## hexagonal Eu3 Sm2 Sn3 [P63/mcm, hexagonal]
PBE+U results
E_form: -0.6 eV/atom

## tetragonal Hg1 S4 Sn1 Zn1 [I-4, tetragonal]
PBE+D3 results
remark: doubtful: it includes the strain energy of another functional's geometry
E_form: -0.5 eV/atom

## rhombohedral Ag1 Au4 [R-3m, rhombohedral]
RPBE results
E_form: 0.0 eV/atom

## InGa3Se3S [P3m1], at 6 GPa
LDA results
directionally averaged hole effective mass (harmonic mean): 0.184 m_0

## tetragonal ordered InP0.6As0.4 [I-4m2, tetragonal]
r²SCAN results
remark: without LO-TO splitting
highest Γ-point phonon frequency: 325 cm-1

## trigonal Fe1 Mn1 Pd1 [P3m1, trigonal]
LDA results
remark: not the ground state
total magnetic moment per atom: 2.0 μB per atom

## MoReS4, sheet, +1.2% biaxial strain in its plane
GGA-PBE results
DOS within ~0.2 eV of EF: 0.588 states/eV per atom
strain-induced change in total energy: 2.316 meV/atom
avg. in-plane σ2D (tension > 0): 0.948 N/m

## monoclinic ordered CoGe0.25Si0.75 [P21, monoclinic], under 10 GPa
GGA-PBEsol results
DOS within ~0.4 eV of EF: 0.354 states/eV per atom

## orthorhombic Au2 P2 Pb1 [Cmcm, orthorhombic], (010) plane strained biaxially by +1.5%, remaining dimensions unchanged
r²SCAN results
DOS within ~0.2 eV of EF: 0.344 states/eV per atom

## trigonal Ca1 O3 Sr2 [P-3m1, trigonal], biaxial ε∥ = -1.2%, (0001) plane
GGA-PBE results
remark: without LO-TO splitting
highest Γ-point phonon frequency: 465 cm-1

## W2Mo2S7Se, sheet, +2% biaxial strain in its plane
GGA-PBEsol results
remark: doubtful
E_vac − E_CBM: 4.3 eV

## rhombohedral C3 Ge4 Si4 Sn3 [R3m, rhombohedral]
r2SCAN+rVV10 results
atomic volume: 18 Å³/atom

## tantalum(IV) sulfide (TaS2), two-dimensional structure, ε_biax = -1% in plane
GGA-PBE results
DOS within ~0.2 eV of EF: 0.743 states/eV per atom
strain-induced change in total energy: 3.470 meV/atom
avg. in-plane σ2D (tension > 0): -1.654 N/m

## CaBrCl [P2/m], -1.2% biaxial strain in the (001) plane
PBE+D3(BJ) results
atomic volume: 29 Å³/atom

## orthorhombic Mg1 Se3 Zn2 [Imm2, orthorhombic], +4.5% axial strain in the [001] direction
WC results
calculated lowest direct bandgap: 1.555 eV

## stannous oxide (SnO), two-dimensional structure
PBE+D3 results
lowest zone-centre optic mode frequency (negative when imaginary): 88.29 cm-1

## monoclinic Co1 Ir1 Ni2 Si4 [Pm, monoclinic], biaxial ε∥ = -2.4%, (001) plane
PET-MAD-S 1.6 (machine-learned potential) results
atomic volume: 12 Å³/atom

## monoclinic Cr1 Mn3 Te4 [C2/m, monoclinic]
optB88-vdW results
remark: doubtful: it includes the strain energy of another functional's geometry
E_form: 0.0 eV/atom

## monoclinic Hf2 N5 Nb1 Ti2 [Cm, monoclinic]
GGA-PBEsol results
smallest first-neighbour distance of nitrogen: 2.088 Å
maximum first-shell bond length around nitrogen: 2.292 Å

## CdZn3S4 [P3m1], -1.5% biaxial strain in the (0001) plane
GGA-PBEsol results
atomic volume: 20 Å³/atom

## KNiZn3F9 [P-6c2]
PBE+U results
lattice parameter a: 7.131 Å
lattice constant c: 11.34 Å

## orthorhombic titania (TiO2) [Pca21, orthorhombic], lattice parameters set to ZrO2 values
GGA-PBEsol results
⟨dNN⟩: 1.862 Å
average Ti-site bond length (7 nearest neighbors): 2.143 Å

## tausonite (strontium titanium oxide)
r2SCAN0 results
calculated E_gap: 4.4 eV
experiment: band gap = 3.2 eV (cubic perovskite)

## ZrSe2 [P42/nmc]
LDA results
E_form: -1.1 eV/atom